Relaxed structures from a DFT study of Lu on Hf's site next to Lu on Hf's site in HfO2 (P21/c)

They can include metastable forms and reference structures, such as a clean host or a free molecule. Learned potentials proposed many of the starting structures, and made any amorphous part.

A periodic cell (Hf46Lu2O96, charge -1, net moment 1 μB), relaxed in HSE06:
144
Lattice="-4.2489 10.3633 -5.2169 4.2489 10.3633 5.2169 11.0918 -5.1816 -5.2374" pbc="T T T"
Lu 7.72 5.37 -8.944
O 6.103 6.557 -7.908
O 6.582 3.782 -7.701
O 6.666 9.038 -7.742
O 8.462 0.881 -7.061
O 3.347 6.031 -7.028
O 8.514 6.067 -6.973
O 8.477 11.234 -7.039
Hf 5.087 4.968 -6.763
Hf 5.09 10.139 -6.765
Hf 7.28 2.372 -6.31
Hf 7.3 7.542 -6.332
Hf 2.207 7.554 -6.324
O 9.001 -1.693 -6.06
O 3.933 8.617 -6.051
O 3.909 3.456 -6.035
O 8.998 3.458 -6.015
O -1.094 8.683 -5.962
O 9.016 8.653 -6.035
O 10.8 -3.864 -5.414
O 10.839 1.263 -5.357
O 5.726 1.251 -5.333
O 0.637 6.436 -5.332
O 5.734 6.426 -5.326
O 10.852 6.426 -5.342
O 0.637 11.627 -5.337
O 5.725 11.611 -5.349
O 10.838 11.556 -5.269
O 6.214 3.922 -5.105
O 1.214 9.134 -5.104
O 6.221 9.107 -5.125
O -2.152 12.137 -4.462
O 8.039 1.714 -4.419
O 2.932 6.915 -4.417
O 8.02 6.917 -4.409
O 2.943 12.107 -4.421
O 8.02 12.085 -4.429
Hf 9.781 -2.386 -4.157
Hf 9.755 2.805 -4.151
Hf 9.737 7.968 -4.162
Hf 9.75 13.163 -4.161
Hf 4.649 2.809 -4.142
Hf -0.301 8.047 -4.124
Hf 4.661 7.985 -4.148
Hf -0.473 13.171 -4.146
Hf 4.669 13.17 -4.149
Hf 6.874 0.208 -3.702
Hf 11.989 0.213 -3.715
Hf 1.77 5.392 -3.696
Hf 6.862 5.393 -3.703
Hf 11.969 5.397 -3.716
Hf 11.889 10.501 -3.681
Hf 1.794 10.608 -3.692
Hf 6.869 10.571 -3.714
Hf 6.87 15.758 -3.711
O 8.594 -0.871 -3.434
O 3.488 4.324 -3.428
O 8.584 4.319 -3.43
O -1.604 9.343 -3.354
O 3.514 9.514 -3.431
O 8.594 9.496 -3.423
O 3.498 14.675 -3.444
O 8.579 14.686 -3.44
O 5.32 1.349 -2.735
O 10.415 1.331 -2.744
O 0.222 6.533 -2.712
O 5.304 6.521 -2.729
O 10.396 6.52 -2.734
O 0.195 11.687 -2.726
O 5.311 11.696 -2.735
O 10.387 11.669 -2.715
O 5.303 16.88 -2.731
O 5.788 -1.336 -2.51
O 10.881 3.846 -2.524
O 0.655 3.87 -2.508
O 5.789 3.853 -2.502
O 0.75 9.046 -2.497
O 5.802 9.021 -2.514
O 10.892 9.023 -2.514
O 0.672 14.201 -2.488
O 5.799 14.202 -2.518
O 2.5 0.875 -1.825
O 7.61 0.854 -1.806
O 7.603 6.039 -1.803
O 2.514 6.055 -1.81
O 12.699 6.053 -1.827
O 2.518 11.234 -1.803
O 7.6 11.219 -1.807
O 2.513 16.328 -1.784
Hf 4.227 -0.2 -1.533
Hf -0.9 4.985 -1.531
Hf 4.232 4.975 -1.523
Hf 9.327 4.968 -1.54
Hf -0.908 10.129 -1.521
Hf 4.237 10.147 -1.536
Hf 9.31 10.149 -1.523
Hf -0.887 15.34 -1.519
Hf 4.221 15.32 -1.539
Hf 1.328 2.38 -1.087
Hf 6.444 2.381 -1.097
Hf 11.541 2.372 -1.112
Hf 1.339 7.556 -1.081
Hf 6.434 7.554 -1.091
Hf 11.548 7.553 -1.091
Hf 1.323 12.73 -1.087
Hf 6.443 12.744 -1.095
Lu 1.317 17.987 -1.136
O 8.17 3.447 -0.832
O 3.057 3.483 -0.831
O 13.221 3.464 -0.837
O 3.057 8.644 -0.815
O 8.157 8.627 -0.812
O 3.066 13.784 -0.826
O 4.876 6.445 -0.125
O 9.977 6.438 -0.122
O 4.874 11.622 -0.123
O 0.234 3.947 0.1
O 5.366 3.932 0.107
O 10.464 3.93 0.089
O 0.228 9.101 0.102
O 5.367 9.111 0.078
O 10.458 9.108 0.099
O 0.241 14.244 0.117
O 5.362 14.287 0.106
O 0.132 19.452 0.068
O 2.06 6.909 0.797
O 7.168 6.913 0.82
O 12.285 6.915 0.787
O 2.062 12.093 0.814
O 7.183 12.096 0.793
O 2.168 17.222 0.889
Hf 3.787 7.996 1.076
Hf 8.893 7.986 1.084
Hf 3.785 13.173 1.073
Hf 6.006 5.389 1.54
Hf 5.994 10.585 1.509
O 2.614 4.321 1.803
O 2.565 9.483 1.793
O 7.723 9.497 1.798
O 2.606 14.724 1.757
O 4.402 6.492 2.449
O 4.439 11.722 2.472
O 4.872 9.104 2.628
Hf 3.336 10.153 3.687
